DFT results

NbRuCo2 (P4/mmm)
functional: PBE
average volume per atom: 13.0 Å³/atom

TiMo (Cmme)
functional: EAM (force field)
average volume per atom: 16.5 Å³/atom